{"compound": "N-substituted m-phase HfO2 (P21/c) with an anion-site N fraction of 3.12% and a compensating O-vacancy fraction of 1.56%", "system": "Hf32O61N2 supercell, zero stress", "method": "r²SCAN", "remark": "not checked against measurements", "mean optical permittivity": 4.62}
{"compound": "titanium-doped tetragonal-phase ZrO2 (P42/nmc), doping level 37.5% of cation sites", "system": "unstressed, disorder represented by a single Zr20Ti12O64 quasirandom cell", "method": "PBEsol", "remark": "not checked against measurements; the tetragonal cell is distorted, and is tetragonal only on average", "mean optical permittivity": 6.11}
{"compound": "polar orthorhombic (Pca2_1) HfO2, Al on 12.5% of cation sites, Ti on 6.25% of cation sites, compensating O vacancies on 3.12% of O sites", "system": "unstressed, disorder represented by a single Hf26Al4Ti2O62 quasirandom cell", "method": "r2SCAN+rVV10", "remark": "not checked against measurements; the polar phase is strongly distorted", "mean optical permittivity": 4.62}
{"compound": "polar o-ZrO2 with 6.25% of the cations replaced by Nd and 1.56% of the O sites left vacant as compensation", "system": "unstressed, disorder represented by a single Zr30Nd2O63 quasirandom cell", "method": "r²SCAN", "remark": "not checked against measurements", "mean optical permittivity": 4.98}
{"compound": "polar o-Hf0.5Zr0.5O2 with 3.12% of the cations replaced by Cd and 1.56% of the O sites left vacant as compensation", "system": "unstressed, disorder represented by a single Zr16Hf15CdO63 quasirandom cell", "method": "PBEsol", "remark": "not checked against measurements", "mean optical permittivity": 5.31}
{"compound": "tetragonal (P42/nmc) ZrO2 with Al on 12.5% of the cation sites and compensating vacancies on 3.12% of the O sites, with the dopants filling adjacent cation planes in turn, normal to the polar phase's a axis", "system": "stress-free, Zr28Al4O62 cell", "method": "r²SCAN", "remark": "not checked against measurements; the tetragonal cell is distorted, and is tetragonal only on average", "mean optical permittivity": 4.77}
{"compound": "polar Pca2₁ phase of HfO2 with 3.12 cat.% Te", "system": "unstressed, disorder represented by a single Hf31TeO64 quasirandom cell", "method": "HSE06", "remark": "not checked against measurements", "mean optical permittivity": 4.48}
{"compound": "tetragonal (P42/nmc) Hf0.5Zr0.5O2 with Al on 6.25% of the cation sites, Y on 6.25% of the cation sites and compensating vacancies on 3.12% of the O sites", "system": "stress-free, one quasi-random Hf14Zr14Al2Y2O62 cell", "method": "PBEsol", "remark": "not checked against measurements; the tetragonal cell is distorted, and is tetragonal only on average", "mean optical permittivity": 5.11}
{"compound": "polar orthorhombic (Pca21) ZrO2 with La on 6.25% of the cation sites and compensating vacancies on 1.56% of the O sites", "system": "stress-free, one quasi-random Zr30La2O63 cell", "method": "HSE06", "remark": "not checked against measurements", "mean optical permittivity": 4.64}
{"compound": "polar orthorhombic (Pca21) ZrO2 with Ti on 18.8% of the cation sites", "system": "stress-free, one quasi-random Zr26Ti6O64 cell", "method": "r2SCAN+rVV10", "remark": "not checked against measurements", "mean optical permittivity": 5.35}
{"compound": "t-HfO2:Ni (P42/nmc) with 9.38% Ni on the cation sublattice and 4.69% charge-compensating V_O on the O sublattice", "system": "unstressed, disorder represented by a single Hf29Ni3O61 quasirandom cell", "method": "HSE06", "remark": "not checked against measurements; the tetragonal cell is distorted, and is tetragonal only on average", "mean optical permittivity": 4.38}
{"compound": "polar orthorhombic (Pca21) ZrO2 with Gd on 18.8% of the cation sites and compensating vacancies on 4.69% of the O sites", "system": "stress-free, one quasi-random Zr26Gd6O61 cell", "method": "LDA", "remark": "not checked against measurements; the polar phase is strongly distorted; a more distorted form of the stress-free polar phase is lower", "mean optical permittivity": 5.27}
{"compound": "ZrO2 in the tetragonal P42/nmc phase with 6.25% lanthanum and 6.25% tantalum substitution on the cation sublattice", "system": "unstressed, disorder represented by a single Zr28La2Ta2O64 quasirandom cell", "method": "r2SCAN+rVV10", "remark": "not checked against measurements", "mean optical permittivity": 5.09}
{"compound": "monoclinic (P21/c) Hf0.5Zr0.5O2 with Ho on 6.25% of the cation sites and compensating vacancies on 1.56% of the O sites", "system": "stress-free, one quasi-random Hf15Zr15Ho2O63 cell", "method": "PBEsol", "remark": "not checked against measurements", "mean optical permittivity": 5.03}
{"compound": "monoclinic ZrO2, space group P21/c, with La on 6.25% and V on 6.25% of cation sites", "system": "unstressed, disorder represented by a single Zr28La2V2O64 quasirandom cell", "method": "HSE06", "remark": "not checked against measurements", "mean optical permittivity": 4.58}
{"compound": "t-Hf0.5Zr0.5O2:Sc (P42/nmc) with 12.5% Sc on the cation sublattice and 3.12% charge-compensating V_O on the O sublattice", "system": "polar-phase (111) in-plane lattice, ε∥ = -2%, this phase in its lowest-energy epitaxial orientation, single quasirandom Hf14Zr14Sc4O62 supercell", "method": "r²SCAN", "remark": "not checked against measurements; the tetragonal cell is distorted, and is tetragonal only on average", "mean optical permittivity": 4.80}